First-principles data

Task: estimate the rev-vdW-DF2 result for C substituting for one Mo atom at a depth of 0.7 Å in Mo(111) (C moves off-site on relaxation) (remark: a host atom moved far off its site; metastable, as a structure with a displaced host atom lies lower).
Answer: signed vertical distance of C above the clean slab's top atoms -1.06 angstrom, C off-centering distance 0.92 angstrom, closest carbon–molybdenum contact distance 2.07 angstrom, AIM atomic charge q_C -1.27 e and max. host atom displacement 1.31 angstrom

Q: What does rev-vdW-DF2 give for subsurface interstitial C under the Si-terminated TaSi2(10-12) surface (1.0 C atoms/nm², most stable site up to 2.15 Å deep)?
A: The signed vertical distance of C above the clean slab's top atoms is -0.76 angstrom, the closest carbon–silicon contact distance is 1.81 angstrom and the AIM atomic charge q_C is -2.25 e.

Q: What does rev-vdW-DF2 give for C/Ir(100) (carbon coverage of 1.7 nm⁻², most stable position) (remark: the real surface reconstructs, unlike this one)?
A: The signed vertical distance of C above the clean slab's top atoms is 0.67 angstrom, the closest carbon–iridium contact distance is 2.05 angstrom and the AIM atomic charge q_C is -0.53 e.

Q: What does rev-vdW-DF2 give for a single C-for-Zr substitution 4.6 Å under the terminating Si plane of ZrSi2(021) (axes c < a < b, C relaxes off the site)?
A: The signed vertical distance of C above the clean slab's top atoms is -2.92 angstrom, the C off-centering distance is 1.85 angstrom, the closest carbon–silicon contact distance is 1.85 angstrom, the closest carbon–zirconium contact distance is 2.24 angstrom, the AIM atomic charge q_C is -2.28 e and the max. host atom displacement is 0.33 angstrom.

Task: estimate the rev-vdW-DF2 result for carbon interstitial in the subsurface region of IrSi(011) (Si-terminated) (axes b < a < c, 1.3 C atoms/nm², most stable site 2.15 to 4.3 Å deep) (remark: a whole plane shifted sideways, so it may depend on the slab's size).
Answer: signed vertical distance of C above the clean slab's top atoms -4.55 angstrom, closest carbon–silicon contact distance 1.95 angstrom, closest carbon–iridium contact distance 1.96 angstrom and AIM atomic charge q_C -1.02 e

Q: What does rev-vdW-DF2 give for a single C-for-Si substitution in the terminating Si plane of CoSi2(111)?
A: The signed vertical distance of C above the clean slab's top atoms is -0.33 angstrom, the C off-centering distance is 0.66 angstrom, the closest carbon–cobalt contact distance is 1.81 angstrom, the closest carbon–silicon contact distance is 2.03 angstrom, the AIM atomic charge q_C is -0.86 e and the max. host atom displacement is 0.21 angstrom.

Task: estimate the rev-vdW-DF2 result for C in place of one Ta atom 1.3 Å below the Al-terminated Al3Ta(110) surface (C relaxes off the site).
Answer: signed vertical distance of C above the clean slab's top atoms -2.42 angstrom, C off-centering distance 1.77 angstrom, closest carbon–aluminum contact distance 2.00 angstrom, closest carbon–tantalum contact distance 2.12 angstrom, AIM atomic charge q_C -2.62 e and max. host atom displacement 0.34 angstrom

Q: What does rev-vdW-DF2 give for atomic carbon occupying a subsurface interstice of aluminum/cobalt-terminated CoAl(110) (energetically most favourable site 2.15–4.3 Å into the slab, at 1.5 C atoms per square nanometre) (remark: a whole plane shifted sideways, so it may depend on the slab's size)?
A: The signed vertical distance of C above the clean slab's top atoms is -3.03 angstrom, the closest carbon–cobalt contact distance is 1.88 angstrom, the closest carbon–aluminum contact distance is 1.90 angstrom and the AIM atomic charge q_C is -1.65 e.